DFT results

transition-state theory on rev-vdW-DF2//r2SCAN+rVV10 run on otherwise H-terminated Si(001)-(2×1), reaction SiH3CH3(g) → SiH2CH3* + H* (dissociative adsorption) at the two atoms of one dimer (bare Si and bare Si), lateral cell area of 2.36 nm² (remark: r2SCAN+rVV10 missed its lab check on barriers) finished: log10 of the rate of crossing the barrier in s⁻¹ (from the gas at 1 Torr, per free site, 400 °C) = 2.1, log10 of the rate of crossing the barrier in s⁻¹ (from the gas at 1 Torr, per free site, 600 °C) = 2.0, log10 of the rate of crossing the barrier in s⁻¹ (from the gas at 1 Torr, per free site, 800 °C) = 2.0, log10 of the rate of crossing the barrier in s⁻¹ (from the gas at 1 Torr, per free site, 1000 °C) = 2.0, log10 of the rate constant of crossing the barrier in s⁻¹ (from the adsorbed state, 400 °C) = 9.8, log10 of the rate constant of crossing the barrier in s⁻¹ (from the adsorbed state, 600 °C) = 10.2
transition-state theory on rev-vdW-DF2//r2SCAN+rVV10 run on otherwise H-covered Si(001)-2×1, with one C atom in the nearest like top site that isn't bonded to the site, reaction SiH2Cl2(g) → SiH2Cl* + Cl* (dissociative adsorption) at the two atoms of one dimer (bare Si and bare Si), 2.36 nm² cell (remark: r2SCAN+rVV10 missed its lab check on barriers) finished: log10 of the rate of crossing the barrier in s⁻¹ (from the gas at 1 Torr, per free site, 400 °C) = 2.8, log10 of the rate of crossing the barrier in s⁻¹ (from the gas at 1 Torr, per free site, 600 °C) = 2.5, log10 of the rate of crossing the barrier in s⁻¹ (from the gas at 1 Torr, per free site, 800 °C) = 2.4, log10 of the rate of crossing the barrier in s⁻¹ (from the gas at 1 Torr, per free site, 1000 °C) = 2.3, log10 of the rate constant of crossing the barrier in s⁻¹ (from the adsorbed state, 400 °C) = 10.6, log10 of the rate constant of crossing the barrier in s⁻¹ (from the adsorbed state, 600 °C) = 10.8
transition-state theory on HSE06-D3(BJ)//r2SCAN+rVV10 run on β-Si3N4(0001) with 6.0 NH2 and 6.0 NH per nm², reaction N-H* + SiMe3Cl → N-SiMe2Cl* + CH4 (first ligand exchange), 1.50 nm² cell (remark: r2SCAN+rVV10 missed its lab check on barriers; a higher saddle may lie on the way) finished: log10 of the rate of crossing the barrier in s⁻¹ (from the gas at 1 Torr, per free site, 100 °C) = -23.1, log10 of the rate of crossing the barrier in s⁻¹ (from the gas at 1 Torr, per free site, 200 °C) = -18.4, log10 of the rate of crossing the barrier in s⁻¹ (from the gas at 1 Torr, per free site, 300 °C) = -15.2, log10 of the rate of crossing the barrier in s⁻¹ (from the gas at 1 Torr, per free site, 400 °C) = -13.0, log10 of the rate constant of crossing the barrier in s⁻¹ (from the adsorbed state, 100 °C) = -17.8, log10 of the rate constant of crossing the barrier in s⁻¹ (from the adsorbed state, 200 °C) = -11.7
transition-state theory on r2SCAN+rVV10 run on F-terminated Si₀.₅Ge₀.₅(100)-(2×1) with one F per dimer atom, etch step (*Ge)(*GeF)(*Si)SiF + HF(g) → (*GeF)(*Si)SiF2 + *GeH (HF breaking the Si-Ge back bond), central Si, starting bonds to F/Si/Ge/Ge = 1.59/2.35/2.39/2.47 Å, dissociation of the 2.39 Å bond, 1.22 nm² per cell (remark: this method missed its lab check on barriers; one random arrangement of the alloy) finished: log10 of the rate of crossing the barrier in s⁻¹ (from the gas at 1 Torr, per free site, 25 °C) = -12.6, log10 of the rate of crossing the barrier in s⁻¹ (from the gas at 1 Torr, per free site, 250 °C) = -5.9, log10 of the rate of crossing the barrier in s⁻¹ (from the gas at 1 Torr, per free site, 600 °C) = -2.2, log10 of the rate constant of crossing the barrier in s⁻¹ (from the adsorbed state, 25 °C) = -11.9, log10 of the rate constant of crossing the barrier in s⁻¹ (from the adsorbed state, 250 °C) = -1.5, log10 of the rate constant of crossing the barrier in s⁻¹ (from the adsorbed state, 600 °C) = 4.1
transition-state theory on RPBE//r2SCAN+rVV10 run on bare cubic TaN(100), distorted, etch step *NH + HCl(g) → Cl (on 1 Ta) + *NH-H (HCl splitting its H-Cl bond; once the site has reacted with 1 HCl), A = 1.54 nm² per surface cell (remark: not checked against measurements; a barrierless path may exist; its electronic state is in doubt; the ideal slab's distortion is peculiar to this cell) finished: log10 of the rate of crossing the barrier in s⁻¹ (from the gas at 1 Torr, per free site, 25 °C) = -5.0, log10 of the rate of crossing the barrier in s⁻¹ (from the gas at 1 Torr, per free site, 250 °C) = -1.6, log10 of the rate of crossing the barrier in s⁻¹ (from the gas at 1 Torr, per free site, 600 °C) = 0.3
transition-state theory on RPBE//r2SCAN+rVV10 run on OH-terminated α-quartz SiO₂(0001) (geminal silanols, 9.7 OH/nm²), etch step (*O)2SiF2 + PF5(g) → (*O)SiF3 + *OPF4 (PF5 breaking the Si-O back bond), 1.44 nm² slab model (remark: r2SCAN+rVV10 missed its lab check on barriers) finished: log10 of the rate of crossing the barrier in s⁻¹ (from the gas at 1 Torr, per free site, 25 °C) = -76.0, log10 of the rate of crossing the barrier in s⁻¹ (from the gas at 1 Torr, per free site, 250 °C) = -43.8, log10 of the rate of crossing the barrier in s⁻¹ (from the gas at 1 Torr, per free site, 600 °C) = -26.4
transition-state theory on RPBE//r2SCAN+rVV10 run on fluorinated monoclinic HfO2(-111), with 18.3 F per nm², ligand transfer F* + AlCl(CH3)2 → CH3* + AlFCl(CH3), which hands CH3 to a top Hf atom (originally bonded to 5 F and 3 O; already with 2 CH3 in place of as many F), 1.31 nm² cell (remark: r2SCAN+rVV10 missed its lab check on barriers; a higher saddle may lie on the way; a surface atom is also pulled from its site; the barrier may be largely the molecule's release from another site; the products lie above the transition state; the starting surface has a lower form; the surface is metastable, as it has a lower form) finished: log10 of the rate of crossing the barrier in s⁻¹ (from the gas at 1 Torr, per free site, 150 °C) = -4.8, log10 of the rate of crossing the barrier in s⁻¹ (from the gas at 1 Torr, per free site, 250 °C) = -4.1, log10 of the rate of crossing the barrier in s⁻¹ (from the gas at 1 Torr, per free site, 350 °C) = -3.5
transition-state theory on rev-vdW-DF2//r2SCAN+rVV10 run on Cl-covered Ge(111), reaction H2(g) + Cl* → H* + HCl(g) (exchange with a surface group; the two bonds swap partners) at a surface Ge atom, 1.25 nm² cell (remark: not checked against measurements) finished: log10 of the rate of crossing the barrier in s⁻¹ (from the gas at 1 Torr, per free site, 300 °C) = -12.9, log10 of the rate of crossing the barrier in s⁻¹ (from the gas at 1 Torr, per free site, 400 °C) = -10.3, log10 of the rate of crossing the barrier in s⁻¹ (from the gas at 1 Torr, per free site, 500 °C) = -8.5
transition-state theory on RPBE//r2SCAN+rVV10 run on zinc-blende ZnS(110), with one H2S for each top Zn, a third of them split into SH and H, reaction S-H* + HfCl4 → S-HfCl3* + HCl (first ligand exchange), lateral cell area of 1.22 nm² (remark: r2SCAN+rVV10 missed its lab check on barriers; the products lie above the transition state) finished: log10 of the rate of crossing the barrier in s⁻¹ (from the gas at 1 Torr, per free site, 100 °C) = -11.4, log10 of the rate of crossing the barrier in s⁻¹ (from the gas at 1 Torr, per free site, 200 °C) = -8.8, log10 of the rate of crossing the barrier in s⁻¹ (from the gas at 1 Torr, per free site, 300 °C) = -7.1, log10 of the rate of crossing the barrier in s⁻¹ (from the gas at 1 Torr, per free site, 400 °C) = -5.8
transition-state theory on ωB97M-V//r2SCAN+rVV10 run on clean m-WO₃(001), etch step CH3Cl(g) → CH3 (on 1 O) + Cl (on 1 W) (CH3Cl breaking its C-Cl bond), A = 1.08 nm² per surface cell (remark: not checked against measurements) finished: log10 of the rate of crossing the barrier in s⁻¹ (from the gas at 1 Torr, per free site, 25 °C) = -21.3, log10 of the rate of crossing the barrier in s⁻¹ (from the gas at 1 Torr, per free site, 250 °C) = -11.7, log10 of the rate of crossing the barrier in s⁻¹ (from the gas at 1 Torr, per free site, 600 °C) = -6.4, log10 of the rate constant of crossing the barrier in s⁻¹ (from the adsorbed state, 25 °C) = -21.0, log10 of the rate constant of crossing the barrier in s⁻¹ (from the adsorbed state, 250 °C) = -6.8, log10 of the rate constant of crossing the barrier in s⁻¹ (from the adsorbed state, 600 °C) = 0.7
transition-state theory on rev-vdW-DF2//r2SCAN+rVV10 run on bare NiSi(010), in the setting Pnma, whose b is the shortest axis, etch step CH3Cl(g) → CH3 (on 1 Si) + Cl (on 1 Si) (CH3Cl breaking its C-Cl bond), 1.13 nm² cell (remark: not checked against measurements; a structure isn't fully relaxed; the surface is metastable, as it has a lower form) finished: log10 of the rate of crossing the barrier in s⁻¹ (from the gas at 1 Torr, per free site, 25 °C) = -2.3, log10 of the rate of crossing the barrier in s⁻¹ (from the gas at 1 Torr, per free site, 250 °C) = -0.4, log10 of the rate of crossing the barrier in s⁻¹ (from the gas at 1 Torr, per free site, 600 °C) = 0.9, log10 of the rate constant of crossing the barrier in s⁻¹ (from the adsorbed state, 25 °C) = 1.4, log10 of the rate constant of crossing the barrier in s⁻¹ (from the adsorbed state, 250 °C) = 6.1, log10 of the rate constant of crossing the barrier in s⁻¹ (from the adsorbed state, 600 °C) = 8.7
transition-state theory on HSE06-D3(BJ)//r2SCAN+rVV10 run on clean MgO(100) surface, etch step *Mg + *OH + HCl(g) → *Mg-Cl + H2O(g) (HCl turning OH into H2O; once the site has reacted with 1 HCl), 1.41 nm² slab model (remark: not checked against measurements; the products lie above the transition state) finished: log10 of the rate of crossing the barrier in s⁻¹ (from the gas at 1 Torr, per free site, 250 °C) = 0.7, log10 of the rate of crossing the barrier in s⁻¹ (from the gas at 1 Torr, per free site, 600 °C) = 1.7, log10 of the rate constant of crossing the barrier in s⁻¹ (from the adsorbed state, 25 °C) = -4.0, log10 of the rate constant of crossing the barrier in s⁻¹ (from the adsorbed state, 250 °C) = 3.3, log10 of the rate constant of crossing the barrier in s⁻¹ (from the adsorbed state, 600 °C) = 7.2